Relaxed structures from a DFT study of these cases:
- N on O's site with added H near the interface of amorphous HfO2 on amorphous In2O3
- N on O's site near the interface of amorphous HfO2 on amorphous In2O3

They can include metastable forms and reference structures, such as a clean host or a free molecule. Learned potentials proposed many of the starting structures, and made any amorphous part.

A periodic cell (HHf40In52NO157), relaxed in r2SCAN:
251
Lattice="11 0 0 0 11 0 0 0 26.2338" pbc="T T T"
O 10.891 9.507 0.005
Hf 7.72 8.147 0.208
O 5.84 9.497 0.243
Hf 5.518 5.534 0.286
O 9.528 7.175 0.279
O 10.956 4.59 0.417
O 3.835 6.5 0.516
In 9.834 0.242 0.644
O 1.062 0.866 0.557
In 1.772 5.715 0.629
O 7.731 0.876 0.746
O 2.701 3.705 0.987
O 2.783 9.72 1.11
In 5.716 0.382 1.371
In 0.748 2.922 1.393
In 4.304 8.332 1.405
O 3.773 1.313 1.583
O 6.44 7.233 1.606
O 8.665 9.363 1.653
O 9.892 2.008 1.89
In 10.725 8.369 1.893
In 7.92 2.906 2.022
O 5.552 4.658 2.069
O 1.512 7.304 2.086
In 2.113 0.196 2.443
O 6.093 2.061 2.617
In 4.18 3.118 2.68
O 1.007 4.808 2.882
O 8.227 4.779 2.995
O 0.182 10.241 3.058
O 5.591 10.212 3.195
O 1.354 2.003 3.286
In 7.464 9.265 3.308
In 6.461 6.003 3.413
O 4.242 7.541 3.39
In 10.129 5.374 3.56
O 10.058 7.49 3.725
In 2.342 6.502 3.801
In 10.267 1.481 3.924
O 8.239 2.084 4.08
O 3.486 4.577 4.158
O 7.171 7.635 4.439
O 2.659 10.634 4.498
In 6.318 1.025 4.558
O 4.328 2.077 4.629
In 1.574 3.65 4.647
O 10.433 3.481 4.778
In 4.207 9.111 4.812
O 7.904 10.528 4.885
In 0.783 9.663 5.036
O 2.211 8.109 5.275
O 6.383 5.123 5.393
In 8.286 3.665 5.495
O 1.303 5.63 5.578
O 9.218 5.555 5.623
In 8.964 7.585 5.594
O 10.707 0.533 5.704
In 4.784 3.823 5.79
O 5.088 10.737 6.078
In 3.222 0.918 6.154
O 6.685 2.493 6.182
O 1.815 2.619 6.468
O 10.368 8.949 6.459
O 4.576 8.009 6.611
In 8.962 10.587 6.645
In 10.746 4.998 6.957
In 2.616 6.819 7.006
In 6.001 6.483 7.101
O 7.605 8.022 7.101
O 4.165 5.286 7.286
O 4.238 2.444 7.381
O 9.635 3.211 7.493
In 0.313 1.624 7.572
O 1.919 10.923 7.638
In 5.695 9.516 7.815
In 6.07 1.587 7.917
O 7.401 10.913 8.036
O 1.52 5.085 8.156
O 10.005 6.455 8.292
O 10.08 0.168 8.372
In 2.826 3.564 8.389
O 7.242 5.279 8.567
O 1.667 7.763 8.604
In 0.359 9.376 8.565
O 4.783 0.197 8.936
In 8.212 7.309 9.034
O 5.96 7.835 9.004
O 1.466 2.166 9.367
In 8.673 3.684 9.399
O 6.621 2.609 9.64
O 9.545 8.916 9.642
In 2.753 0.146 9.713
In 0.609 6.147 9.679
In 8.651 10.908 9.991
In 5.951 4.72 10.147
O 3.972 3.859 10.16
O 10.401 4.498 10.215
O 1.036 10.188 10.471
O 9.283 1.937 10.64
H 3.873 2.953 10.597
O 3.683 9.357 10.733
O 6.725 10.184 10.813
In 5.6 0.947 10.88
In 5.52 8.338 11.03
In 0.329 2.838 11.083
O 7.868 7.478 11.124
O 3.618 1.489 11.233
O 7.698 4.448 11.394
O 0.548 7.247 11.43
N 5.344 6.224 11.509
O 1.693 4.79 11.579
In 9.702 8.329 11.756
In 1.98 8.806 11.773
O 9.056 10.332 12.035
In 3.614 5.274 12.133
O 6.746 1.303 12.533
In 8.26 2.761 12.486
O 0.942 1.559 12.739
In 7.36 6.173 12.664
O 10.26 3.668 12.915
In 0.108 5.55 12.856
O 4.518 3.6 13.147
In 2.993 2.208 13.158
O 5.858 8.739 13.182
In 7.21 10.335 13.187
O 9.429 6.86 13.331
O 0.256 9.08 13.305
In 10.456 10.991 13.374
O 3.102 8.75 13.562
O 9.252 1.589 14.024
O 1.685 3.814 14.222
O 3.919 5.979 14.193
O 7.228 3.553 14.298
O 3.658 0.845 14.549
Hf 0.138 2.628 14.616
O 6.49 6.154 14.563
O 8.79 9.348 14.627
O 0.703 6.328 14.723
Hf 4.638 7.975 14.7
In 2.25 10.252 14.763
Hf 5.386 4.281 14.866
O 0.56 0.504 15.144
Hf 10.422 8.002 15.089
O 6.9 0.335 15.151
Hf 2.381 5.468 15.532
Hf 7.946 2.168 15.643
O 9.72 3.602 15.69
O 1.198 8.727 15.736
O 6.275 8.456 15.855
O 3.595 3.824 15.961
O 3.884 9.659 16.056
Hf 4.927 0.544 16.187
O 9.176 6.484 16.216
O 5.899 2.545 16.296
O 3.374 7.107 16.345
Hf 7.159 6.814 16.494
Hf 8.078 10.012 16.464
O 9.165 0.768 16.583
O 0.917 2.423 16.616
O 5.747 5.299 16.739
O 10.019 9.25 16.865
Hf 9.406 4.708 17.301
Hf 0.123 0.737 17.388
O 1.732 5.019 17.388
Hf 2.31 8.465 17.386
O 8.069 3.184 17.505
O 6.255 10.681 17.482
O 3.659 1.113 17.608
Hf 2.589 3.088 17.664
O 7.836 8.318 17.804
O 1.516 10.355 17.879
Hf 6.27 3.924 18.037
O 0.683 7.446 18.151
O 7.673 5.576 18.274
O 4.422 3.382 18.574
O 10.617 4.422 18.805
Hf 9.938 8.582 18.81
O 8.503 10.341 18.808
O 10.104 1.521 19.033
O 1.518 1.631 18.96
Hf 6.587 9.639 19.126
O 3.188 8.999 19.21
Hf 2.934 0.108 19.371
Hf 1.222 5.794 19.385
O 5.843 7.804 19.392
O 2.145 3.856 19.648
O 3.167 6.23 19.583
O 9.098 7.144 19.905
O 4.976 10.692 19.906
Hf 0.254 2.891 20.133
O 6.149 4.435 20.102
Hf 7.166 6.372 20.222
O 10.518 9.858 20.25
Hf 8.962 0.561 20.415
Hf 4.103 3.631 20.537
Hf 4.041 7.627 20.534
O 7.22 1.765 20.58
O 0.544 7.38 20.674
O 3.675 1.665 20.795
O 7.203 10.21 21.051
O 0.303 4.877 21.196
O 1.948 10.71 21.214
O 9.597 2.451 21.336
O 8.444 5.103 21.306
Hf 5.64 0.741 21.53
O 5.501 6.612 21.535
Hf 0.868 9.061 21.738
Hf 7.466 3.45 21.828
Hf 9.924 6.497 21.844
O 1.101 2.429 21.996
O 3.217 4.701 21.984
O 7.82 7.573 21.978
O 2.811 8.015 22.078
O 5.39 2.813 22.152
O 9.347 0.088 22.366
O 10.031 8.494 22.643
O 4.274 10.887 22.723
Hf 2.497 1.034 22.813
Hf 8.062 9.53 22.876
Hf 1.338 4.417 23.028
O 6.486 4.741 23.211
O 0.64 6.417 23.237
Hf 10.253 1.747 23.28
Hf 6.544 6.763 23.389
O 6.802 0.287 23.505
O 8.239 2.739 23.505
Hf 4.462 4.378 23.616
O 6.181 8.794 23.643
O 0.84 0.556 23.826
O 3.002 2.804 23.807
O 1.174 9 23.829
O 9.185 6.263 23.892
O 10.776 3.615 24.013
O 4.618 6.401 24.037
Hf 2.65 7.282 24.046
O 2.524 5.207 24.498
Hf 5.053 10.283 24.534
Hf 10.482 7.85 24.691
O 8.595 8.999 24.793
O 3.165 0.424 24.857
O 3.537 8.903 24.931
O 9.379 1.079 25.014
Hf 7.455 1.742 25.096
In 9.399 4.713 25.296
O 6.93 6.532 25.432
O 4.974 3.879 25.52
Hf 1.788 10.102 25.538
O 5.498 1.131 25.559
O 1.274 7.343 25.616
In 3.538 2.249 25.868
O 7.862 3.559 26.16

A periodic cell (HHf40In52NO157), relaxed in r2SCAN:
251
Lattice="11 0 0 0 11 0 0 0 26.2338" pbc="T T T"
O 10.883 9.496 0.006
Hf 7.717 8.136 0.221
O 5.826 9.487 0.246
Hf 5.519 5.523 0.288
O 9.522 7.16 0.275
O 10.958 4.578 0.425
O 1.06 0.856 0.549
O 3.832 6.484 0.506
In 9.827 0.232 0.64
In 1.769 5.707 0.65
O 7.728 0.857 0.737
O 2.706 3.695 0.98
O 2.777 9.725 1.1
In 5.717 0.369 1.375
In 0.753 2.905 1.388
In 4.282 8.319 1.394
O 3.779 1.307 1.586
O 6.438 7.215 1.6
O 8.663 9.345 1.669
O 9.895 1.988 1.887
In 10.737 8.367 1.901
In 7.932 2.904 2.019
O 5.563 4.646 2.065
O 1.534 7.316 2.084
In 2.117 0.192 2.444
O 6.104 2.056 2.604
In 4.188 3.116 2.685
O 1.04 4.814 2.877
O 8.272 4.805 2.901
O 0.199 10.23 3.068
O 5.606 10.225 3.219
O 1.362 1.999 3.273
In 7.471 9.269 3.336
In 6.521 5.98 3.391
O 4.239 7.57 3.381
In 10.153 5.349 3.552
O 10.101 7.468 3.726
In 2.356 6.51 3.809
In 10.275 1.471 3.926
O 8.251 2.108 4.077
O 3.5 4.588 4.156
O 7.214 7.611 4.439
O 2.676 10.649 4.506
In 6.331 1.049 4.552
O 4.344 2.099 4.633
In 1.597 3.642 4.649
O 10.455 3.471 4.752
In 4.218 9.139 4.802
O 7.916 10.548 4.895
In 0.812 9.67 5.054
O 2.236 8.109 5.292
O 6.429 5.098 5.357
In 8.329 3.643 5.543
O 9.259 5.533 5.627
O 1.329 5.623 5.589
In 9.028 7.564 5.585
O 10.707 0.518 5.705
In 4.786 3.849 5.804
O 5.106 10.794 6.101
In 3.226 0.945 6.166
O 6.697 2.495 6.178
O 1.813 2.579 6.441
O 10.403 8.942 6.47
O 4.63 8.058 6.588
In 8.97 10.556 6.658
In 10.799 4.986 6.975
In 6.072 6.521 7.009
In 2.655 6.802 7.013
O 7.672 8.038 7.078
O 4.251 5.36 7.248
O 4.234 2.483 7.397
O 9.654 3.203 7.469
In 0.348 1.603 7.574
O 1.927 10.889 7.658
In 5.681 9.527 7.814
In 6.058 1.558 7.872
O 7.407 10.885 8.064
O 1.593 5.034 8.168
O 10.072 6.483 8.278
O 10.09 0.162 8.377
O 7.302 5.311 8.51
In 2.92 3.542 8.598
O 1.693 7.749 8.604
In 0.365 9.352 8.572
O 4.779 0.199 8.946
In 8.257 7.304 9.014
O 6.025 7.847 8.981
O 1.486 2.129 9.385
In 8.669 3.65 9.363
O 6.681 2.598 9.554
In 2.762 0.069 9.737
In 0.662 6.122 9.675
O 9.54 8.93 9.654
In 5.954 4.817 10.045
In 8.625 10.916 9.978
O 4.098 3.97 10.211
O 10.401 4.487 10.158
O 1.028 10.142 10.52
O 9.306 1.917 10.647
O 3.68 9.194 10.671
In 5.548 1.131 10.832
O 6.649 10.265 10.929
In 5.571 8.326 10.992
In 0.348 2.864 11.051
O 7.866 7.497 11.125
O 7.708 4.442 11.305
O 3.568 1.188 11.365
O 0.549 7.23 11.428
O 1.692 4.773 11.555
N 5.409 6.262 11.568
In 9.703 8.323 11.76
In 2.005 8.749 11.779
In 3.677 5.184 12.011
O 9.037 10.336 12.041
O 6.691 1.484 12.492
In 8.297 2.809 12.458
In 7.416 6.085 12.621
O 0.945 1.602 12.713
O 10.259 3.679 12.902
In 0.139 5.547 12.852
In 3.015 2.168 13.112
In 7.21 10.572 13.115
In 10.551 0.051 13.204
O 4.498 3.584 13.182
O 9.437 6.825 13.31
O 5.966 8.797 13.344
O 0.208 9.081 13.309
O 3.127 8.805 13.573
H 6.678 8.339 13.827
O 9.234 1.562 13.979
O 1.656 3.808 14.226
O 3.913 5.963 14.233
O 7.23 3.589 14.281
O 6.572 6.159 14.541
O 3.633 0.847 14.583
Hf 0.12 2.615 14.612
O 0.706 6.344 14.707
O 8.648 9.165 14.694
In 2.208 10.274 14.789
Hf 5.374 4.308 14.853
Hf 4.439 7.938 14.878
O 6.886 0.349 15.112
O 0.515 0.501 15.09
Hf 10.393 7.995 15.088
Hf 2.341 5.407 15.516
Hf 7.931 2.199 15.613
O 9.705 3.596 15.679
O 1.17 8.728 15.739
O 6.103 8.373 15.933
O 3.581 3.808 15.975
O 3.791 9.657 16.12
Hf 4.898 0.576 16.197
O 9.216 6.489 16.237
O 5.884 2.546 16.276
O 3.286 7.088 16.383
Hf 7.163 6.81 16.469
Hf 8.075 10.042 16.452
O 9.134 0.801 16.561
O 0.896 2.386 16.608
O 5.725 5.32 16.721
O 10.038 9.362 16.881
Hf 9.402 4.708 17.298
Hf 0.072 0.713 17.385
O 1.673 4.996 17.373
Hf 2.236 8.479 17.428
O 6.237 10.675 17.445
O 8.041 3.2 17.483
O 3.64 1.12 17.62
Hf 2.56 3.077 17.669
O 7.844 8.34 17.756
O 1.492 10.362 17.897
Hf 6.247 3.942 18.024
O 0.622 7.444 18.158
O 7.658 5.588 18.253
O 4.404 3.387 18.568
O 10.587 4.41 18.817
Hf 9.894 8.597 18.796
O 8.466 10.357 18.806
O 10.082 1.511 19.028
O 1.497 1.63 18.966
Hf 6.559 9.647 19.109
O 3.162 9.007 19.228
Hf 2.912 0.113 19.386
Hf 1.19 5.786 19.391
O 5.836 7.809 19.382
O 2.129 3.858 19.645
O 3.13 6.252 19.552
O 9.069 7.156 19.899
O 4.966 10.706 19.889
Hf 0.237 2.882 20.135
O 6.136 4.435 20.087
Hf 7.151 6.372 20.221
O 10.489 9.849 20.246
Hf 8.94 0.557 20.421
Hf 4.093 3.621 20.535
Hf 4.023 7.621 20.53
O 7.205 1.761 20.58
O 0.528 7.366 20.684
O 3.654 1.661 20.799
O 7.183 10.199 21.047
O 0.288 4.868 21.195
O 1.922 10.708 21.217
O 9.583 2.442 21.333
O 8.433 5.097 21.293
Hf 5.631 0.733 21.535
O 5.486 6.611 21.524
Hf 0.85 9.052 21.739
Hf 7.455 3.447 21.826
Hf 9.906 6.494 21.846
O 1.086 2.424 21.998
O 3.206 4.698 21.97
O 7.807 7.562 21.983
O 5.379 2.808 22.144
O 2.796 8.009 22.073
O 9.332 0.081 22.368
O 10.016 8.488 22.643
O 4.259 10.876 22.717
Hf 2.486 1.031 22.816
Hf 8.047 9.523 22.878
Hf 1.325 4.411 23.027
O 6.472 4.741 23.197
O 0.628 6.41 23.235
Hf 10.241 1.742 23.281
Hf 6.527 6.76 23.391
O 6.785 0.282 23.496
O 8.225 2.727 23.497
Hf 4.447 4.377 23.612
O 6.165 8.792 23.637
O 0.83 0.551 23.829
O 2.995 2.8 23.802
O 1.16 8.993 23.83
O 9.179 6.254 23.892
O 10.762 3.611 24.014
O 4.603 6.402 24.023
Hf 2.635 7.276 24.047
O 2.52 5.2 24.486
Hf 5.04 10.276 24.535
Hf 10.472 7.841 24.694
O 8.579 8.989 24.794
O 3.159 0.423 24.852
O 3.523 8.899 24.929
O 9.37 1.073 25.011
Hf 7.447 1.738 25.096
In 9.399 4.717 25.311
O 6.921 6.529 25.426
O 4.977 3.873 25.508
Hf 1.777 10.106 25.535
O 5.493 1.121 25.559
O 1.262 7.322 25.617
In 3.544 2.244 25.868
O 7.861 3.548 26.151

A periodic cell (HHf40In52NO157), relaxed in r2SCAN:
251
Lattice="11 0 0 0 11 0 0 0 26.2338" pbc="T T T"
O 10.896 9.505 0.007
Hf 7.724 8.146 0.225
O 5.833 9.503 0.246
Hf 5.504 5.548 0.278
O 9.529 7.183 0.291
O 10.949 4.584 0.427
O 1.062 0.868 0.544
O 3.817 6.509 0.505
In 9.83 0.237 0.643
O 7.731 0.864 0.735
In 1.757 5.719 0.679
O 2.7 3.711 0.978
O 2.785 9.742 1.1
In 5.714 0.388 1.369
In 0.749 2.91 1.377
In 4.287 8.337 1.406
O 3.775 1.326 1.582
O 6.423 7.238 1.597
O 8.663 9.364 1.671
O 9.892 1.999 1.885
In 10.732 8.387 1.91
In 7.929 2.919 2.016
O 5.546 4.67 2.056
O 1.534 7.345 2.092
In 2.115 0.207 2.446
O 6.098 2.075 2.599
In 4.181 3.136 2.682
O 1.031 4.843 2.878
O 8.248 4.814 2.925
O 0.193 10.251 3.07
O 5.59 10.24 3.209
O 1.355 2.019 3.269
In 7.46 9.293 3.33
In 6.49 6.005 3.393
O 4.239 7.581 3.394
In 10.137 5.37 3.547
O 10.092 7.485 3.732
In 2.344 6.534 3.819
In 10.268 1.491 3.925
O 8.242 2.121 4.075
O 3.487 4.612 4.155
O 7.203 7.635 4.43
In 6.312 1.07 4.547
O 2.665 10.666 4.504
O 4.327 2.124 4.632
In 1.589 3.659 4.646
O 10.446 3.494 4.753
In 4.206 9.158 4.81
O 7.892 10.567 4.894
In 0.8 9.695 5.066
O 2.221 8.13 5.297
O 6.402 5.133 5.363
In 8.306 3.671 5.524
O 1.325 5.637 5.6
O 9.246 5.552 5.623
In 9.002 7.58 5.587
O 10.682 0.533 5.703
In 4.762 3.879 5.81
O 5.088 10.817 6.097
In 3.21 0.966 6.168
O 6.675 2.529 6.161
O 1.79 2.589 6.436
O 10.374 8.96 6.472
O 4.608 8.084 6.602
In 8.942 10.581 6.659
In 10.785 4.99 6.963
In 6.047 6.545 7.025
In 2.641 6.815 7.019
O 7.644 8.044 7.085
O 4.236 5.384 7.272
O 4.213 2.518 7.4
O 9.636 3.223 7.482
In 0.324 1.616 7.57
O 1.894 10.9 7.63
In 5.65 9.557 7.833
In 6.047 1.591 7.855
O 7.374 10.914 8.051
O 1.572 5.016 8.181
O 10.021 6.452 8.295
O 10.056 0.187 8.379
O 7.278 5.336 8.529
In 2.896 3.533 8.642
O 1.643 7.737 8.59
In 0.325 9.354 8.558
O 4.724 0.246 8.915
In 8.219 7.332 9.03
O 5.998 7.895 9.017
O 1.449 2.12 9.401
In 8.658 3.696 9.379
O 6.663 2.636 9.543
In 2.713 0.069 9.725
In 0.621 6.111 9.665
O 9.503 8.952 9.653
In 8.607 10.943 9.992
In 5.946 4.835 10.065
O 10.39 4.477 10.233
O 4.111 3.907 10.256
O 0.99 10.121 10.469
O 3.624 9.22 10.633
O 9.236 1.949 10.666
In 5.495 1.167 10.773
O 6.629 10.367 10.873
In 5.511 8.38 11.035
In 0.288 2.786 11.092
O 7.832 7.535 11.13
O 3.518 1.198 11.369
O 7.672 4.489 11.372
O 0.491 7.219 11.41
O 1.685 4.747 11.581
N 5.358 6.268 11.561
In 9.667 8.361 11.765
In 1.96 8.749 11.76
In 3.65 5.17 11.997
O 8.958 10.363 12.069
O 6.526 1.585 12.53
In 8.266 2.834 12.486
In 7.333 6.202 12.663
O 0.826 1.502 12.761
In 0.069 5.555 12.802
H 5.402 2.693 12.927
O 10.254 3.672 12.938
In 2.891 2.101 13.125
In 7.052 10.519 13.088
O 4.664 3.343 13.194
O 5.841 8.82 13.185
O 9.392 6.859 13.332
O 0.245 9.053 13.293
O 3.101 8.652 13.545
In 10.324 10.91 13.503
O 9.183 1.605 14.016
O 3.934 5.779 14.133
O 1.731 3.699 14.199
O 7.214 3.631 14.339
O 3.625 0.804 14.56
Hf 0.125 2.589 14.613
O 6.413 6.24 14.59
O 0.687 6.267 14.689
Hf 4.694 7.908 14.653
O 8.867 9.356 14.656
In 2.244 10.187 14.719
Hf 5.382 4.34 14.964
O 6.885 0.343 15.101
Hf 10.421 7.965 15.101
O 0.546 0.464 15.16
Hf 2.364 5.416 15.489
Hf 7.934 2.187 15.655
O 9.716 3.591 15.692
O 1.199 8.682 15.723
O 6.269 8.467 15.863
O 3.608 3.799 15.974
O 3.869 9.624 16.06
Hf 4.909 0.515 16.183
O 9.168 6.486 16.214
O 3.382 7.057 16.25
O 5.912 2.533 16.326
Hf 7.163 6.836 16.534
Hf 8.096 10.014 16.453
O 9.156 0.777 16.566
O 0.915 2.392 16.614
O 5.768 5.291 16.785
O 10.05 9.286 16.903
Hf 9.413 4.701 17.302
Hf 2.359 8.443 17.348
Hf 0.124 0.694 17.386
O 1.732 4.994 17.36
O 8.088 3.175 17.529
O 6.27 10.683 17.462
O 3.662 1.096 17.607
Hf 2.588 3.06 17.664
O 7.857 8.328 17.791
O 1.534 10.318 17.874
Hf 6.295 3.9 18.081
O 0.708 7.428 18.125
O 7.692 5.57 18.292
O 4.431 3.369 18.574
O 10.626 4.415 18.796
Hf 9.99 8.58 18.833
O 8.508 10.343 18.811
O 10.108 1.512 19.024
O 1.522 1.603 18.959
Hf 6.598 9.64 19.117
O 3.218 8.979 19.181
Hf 2.94 0.083 19.368
Hf 1.232 5.787 19.365
O 5.86 7.796 19.376
O 2.15 3.841 19.631
O 3.174 6.228 19.559
O 9.09 7.165 19.91
O 4.986 10.685 19.899
Hf 0.259 2.88 20.123
O 6.152 4.429 20.118
Hf 7.173 6.375 20.239
O 10.536 9.874 20.259
Hf 8.966 0.559 20.413
Hf 4.107 3.608 20.536
Hf 4.046 7.619 20.527
O 7.223 1.765 20.571
O 0.531 7.395 20.638
O 3.677 1.649 20.796
O 7.207 10.201 21.05
O 0.316 4.878 21.177
O 1.966 10.687 21.211
O 9.604 2.448 21.33
O 8.46 5.096 21.3
Hf 5.651 0.729 21.534
O 5.505 6.624 21.535
Hf 0.879 9.051 21.75
Hf 7.474 3.447 21.828
Hf 9.932 6.496 21.842
O 1.109 2.422 21.983
O 3.228 4.698 21.964
O 7.827 7.561 21.991
O 2.81 8.002 22.07
O 5.398 2.801 22.152
O 9.346 0.088 22.366
O 10.035 8.492 22.644
O 4.28 10.877 22.719
Hf 2.51 1.031 22.804
Hf 8.067 9.528 22.88
Hf 1.347 4.415 23.011
O 6.49 4.746 23.195
O 0.656 6.421 23.207
Hf 10.26 1.742 23.277
Hf 6.545 6.766 23.401
O 6.806 0.285 23.498
O 8.249 2.737 23.502
Hf 4.465 4.378 23.609
O 6.18 8.796 23.64
O 0.848 0.546 23.812
O 3.011 2.801 23.793
O 1.176 8.989 23.84
O 9.207 6.257 23.898
O 10.789 3.612 24.004
O 4.624 6.401 24.044
Hf 2.646 7.273 24.055
O 2.537 5.2 24.469
Hf 5.052 10.279 24.539
Hf 10.481 7.847 24.701
O 3.17 0.432 24.85
O 8.591 8.994 24.797
O 3.532 8.905 24.932
O 9.388 1.075 25.009
Hf 7.46 1.736 25.093
In 9.407 4.699 25.291
O 6.938 6.531 25.434
O 4.979 3.884 25.511
Hf 1.788 10.119 25.534
O 5.501 1.134 25.553
O 1.26 7.301 25.613
In 3.547 2.257 25.864
O 7.872 3.545 26.148

A periodic cell (HHf40In52NO157, charge +1, net moment 1 μB), relaxed in r2SCAN:
251
Lattice="11 0 0 0 11 0 0 0 26.2338" pbc="T T T"
O 10.891 9.516 0.011
Hf 7.721 8.164 0.213
Hf 5.543 5.529 0.301
O 9.526 7.181 0.276
O 5.838 9.501 0.251
O 10.963 4.602 0.439
O 3.859 6.497 0.518
In 9.832 0.252 0.628
O 1.068 0.864 0.56
In 1.786 5.724 0.614
O 7.73 0.892 0.74
O 2.711 3.713 0.988
O 2.79 9.716 1.111
In 5.721 0.38 1.377
In 0.762 2.924 1.397
In 4.31 8.33 1.41
O 3.777 1.313 1.584
O 6.475 7.229 1.627
O 8.669 9.37 1.664
O 9.907 2.007 1.88
In 10.729 8.368 1.897
In 7.929 2.882 2.024
O 5.556 4.652 2.08
O 1.52 7.302 2.089
In 2.125 0.188 2.445
O 6.093 2.059 2.625
In 4.181 3.111 2.692
O 1.027 4.808 2.903
O 8.218 4.719 3.094
O 0.199 10.227 3.077
O 5.605 10.201 3.209
O 1.371 1.992 3.286
In 7.47 9.226 3.318
In 6.445 5.994 3.429
O 4.26 7.524 3.395
In 10.143 5.359 3.574
O 10.045 7.473 3.725
In 2.353 6.482 3.799
In 10.289 1.444 3.906
O 8.251 1.999 4.063
O 3.492 4.563 4.182
In 6.328 0.994 4.549
O 7.165 7.61 4.475
O 2.683 10.598 4.494
O 4.331 2.054 4.634
O 10.425 3.453 4.742
In 1.571 3.634 4.663
In 4.23 9.088 4.829
O 7.885 10.46 4.927
In 0.811 9.637 5.05
O 2.239 8.075 5.299
In 8.277 3.65 5.407
O 6.381 5.086 5.394
O 1.294 5.609 5.601
In 8.976 7.558 5.604
O 10.708 0.498 5.696
O 9.234 5.528 5.665
In 4.78 3.785 5.813
In 3.206 0.912 6.127
O 5.103 10.742 6.119
O 6.691 2.47 6.171
O 1.814 2.589 6.463
O 10.393 8.914 6.479
O 4.618 7.984 6.629
In 8.982 10.566 6.647
In 10.755 4.964 7
In 2.625 6.744 7.003
In 6.04 6.434 7.079
O 7.63 7.955 7.142
O 4.205 5.262 7.305
O 4.219 2.403 7.411
In 0.309 1.595 7.541
O 9.66 3.145 7.451
O 1.891 10.89 7.586
In 6.027 1.464 7.84
In 5.735 9.438 7.818
O 7.407 10.847 8.049
O 1.549 5.03 8.179
O 10.102 6.514 8.303
O 10.101 0.11 8.39
In 2.904 3.555 8.533
O 7.281 5.223 8.579
In 0.333 9.254 8.555
O 1.782 7.725 8.658
O 4.725 0.087 8.953
O 6.006 7.757 9.045
In 8.252 7.213 9.065
In 8.641 3.557 9.307
O 1.46 2.128 9.386
In 2.65 0.254 9.601
O 6.649 2.511 9.551
In 0.644 6.066 9.732
O 9.52 8.867 9.699
H 3.265 8.276 9.777
In 8.646 10.875 9.992
O 10.33 4.432 10.101
In 5.919 4.6 10.076
O 4.024 3.813 10.242
O 1.122 10.087 10.412
O 9.258 1.895 10.639
O 3.614 8.695 10.593
In 5.559 0.979 10.815
O 6.706 10.188 10.807
In 0.272 2.846 11.083
In 5.726 8.28 11.076
O 7.849 7.358 11.217
O 3.578 0.91 11.387
O 7.586 4.402 11.417
N 5.186 6.195 11.367
O 1.595 4.763 11.475
O 0.515 7.213 11.464
In 9.681 8.32 11.799
In 1.9 8.799 11.855
In 3.546 5.075 12.031
O 9.02 10.33 12.061
O 6.671 1.335 12.502
In 8.238 2.714 12.453
O 0.941 1.635 12.761
In 7.662 5.974 12.804
O 10.188 3.724 12.884
In 3.03 2.055 13.018
In 0.203 5.536 12.956
O 5.817 8.802 13.146
O 4.46 3.527 13.153
In 7.147 10.397 13.185
O 0.227 9.076 13.316
O 9.495 6.85 13.393
O 3.11 8.864 13.534
In 10.3 10.913 13.572
O 9.235 1.638 14.024
O 3.899 5.98 14.104
O 1.57 4.001 14.196
O 7.232 3.616 14.268
O 6.451 6.188 14.465
O 3.654 0.906 14.597
Hf 0.143 2.671 14.587
O 8.831 9.425 14.637
Hf 4.624 7.981 14.655
Hf 5.35 4.292 14.837
O 0.727 6.431 14.784
In 2.263 10.326 14.789
O 6.905 0.377 15.145
O 0.55 0.544 15.153
Hf 10.448 8.03 15.162
Hf 2.397 5.508 15.53
Hf 7.945 2.226 15.644
O 9.707 3.638 15.681
O 1.211 8.812 15.744
O 6.259 8.479 15.781
O 3.575 3.849 15.93
O 3.883 9.701 16.075
Hf 4.929 0.581 16.207
O 9.155 6.516 16.2
O 5.896 2.594 16.27
O 3.396 7.158 16.292
Hf 7.146 6.866 16.478
Hf 8.083 10.066 16.492
O 9.169 0.816 16.578
O 0.928 2.469 16.582
O 5.745 5.338 16.678
O 10.014 9.267 16.894
Hf 9.39 4.744 17.297
Hf 0.133 0.797 17.401
O 1.756 5.063 17.389
Hf 2.347 8.52 17.376
O 8.056 3.223 17.508
O 6.27 10.721 17.484
O 3.668 1.157 17.624
Hf 2.583 3.128 17.662
O 7.789 8.358 17.766
O 1.511 10.395 17.89
Hf 6.258 3.983 18.019
O 0.707 7.483 18.114
O 7.65 5.625 18.255
O 4.414 3.448 18.555
O 10.618 4.467 18.783
O 8.515 10.359 18.807
O 1.51 1.681 18.943
Hf 9.994 8.617 18.854
O 10.096 1.571 19.03
Hf 6.592 9.668 19.134
O 3.198 9.046 19.2
Hf 2.937 0.15 19.381
Hf 1.227 5.837 19.367
O 5.837 7.84 19.386
O 2.143 3.897 19.643
O 3.165 6.283 19.569
O 9.066 7.207 19.895
O 4.981 10.723 19.908
Hf 0.247 2.941 20.134
O 6.145 4.472 20.088
Hf 7.153 6.407 20.227
O 10.529 9.927 20.267
Hf 8.961 0.598 20.418
Hf 4.105 3.668 20.53
Hf 4.038 7.673 20.531
O 7.221 1.799 20.583
O 0.5 7.452 20.621
O 3.678 1.703 20.781
O 7.21 10.24 21.051
O 0.301 4.926 21.178
O 1.951 10.748 21.213
O 9.596 2.491 21.337
O 8.448 5.136 21.286
Hf 5.643 0.776 21.535
O 5.492 6.653 21.526
Hf 0.87 9.103 21.75
Hf 7.469 3.487 21.827
Hf 9.914 6.538 21.839
O 1.102 2.472 21.988
O 3.216 4.732 21.976
O 7.817 7.594 21.989
O 5.39 2.85 22.145
O 2.791 8.056 22.061
O 9.338 0.13 22.37
O 10.025 8.531 22.642
O 4.272 10.926 22.724
Hf 2.494 1.072 22.817
Hf 8.062 9.565 22.882
Hf 1.336 4.454 23.017
O 6.481 4.783 23.196
O 0.658 6.467 23.2
Hf 10.249 1.786 23.282
Hf 6.52 6.803 23.391
O 6.8 0.324 23.504
O 8.233 2.781 23.509
Hf 4.459 4.407 23.611
O 6.176 8.835 23.636
O 0.833 0.593 23.817
O 3.009 2.832 23.805
O 1.168 9.035 23.835
O 9.214 6.287 23.894
O 10.778 3.656 24.011
O 4.597 6.436 24.008
Hf 2.64 7.311 24.034
O 2.516 5.234 24.496
Hf 5.045 10.311 24.534
Hf 10.48 7.878 24.691
O 8.593 9.025 24.799
O 3.158 0.449 24.859
O 3.534 8.927 24.922
O 9.374 1.117 25.013
Hf 7.449 1.775 25.095
In 9.409 4.745 25.313
O 6.918 6.562 25.427
O 4.986 3.898 25.509
Hf 1.792 10.121 25.549
O 5.498 1.147 25.567
O 1.272 7.356 25.611
In 3.55 2.267 25.869
O 7.859 3.595 26.177
